DFT results

optB86b-vdW predicts that a bilayer of ZrSSe (S-Zr-Se from the bottom) on ZrSSe (Se-Zr-S from the bottom) sliding from AcB CaB to AcB AbC stacking (site order: bottom to top, uppercase = anion) (remark: the same calculation in r2SCAN+rVV10 missed its lab check; sensitive to the choice of valence shells) has a width of a shear domain wall in the Frenkel–Kontorova model of 4.54 nm.

r2SCAN+rVV10 predicts that bilayer GaSe (parallel, AbbA BccB → AbbA CaaC sliding) (anion sites in capitals, lowest plane first, at a biaxial strain of -2%) (remark: this method missed its lab check) has a width of a shear domain wall in the Frenkel–Kontorova model of 4.79 nm.

optB86b-vdW predicts that a parallel bilayer of WSi2N4 sliding from AbBcBbA BcCaCcB to AbBcBbA CaAbAaC stacking (under a vertical pressure of 2 GPa, sites lettered from the bottom, anions in capitals) (remark: the same calculation in r2SCAN+rVV10 missed its lab check) has a width of a shear domain wall in the Frenkel–Kontorova model of 5.83 nm.

r2SCAN+rVV10 gives a WSSe homobilayer with atomic sequence Se-W-S-S-W-Se from the bottom, on the sliding pathway from AbA BcB to AbA CaC (anion sites in capitals, lowest plane first, at a biaxial strain of -2%) (remark: this method missed its lab check) a width of a shear domain wall in the Frenkel–Kontorova model of 4.69 nm.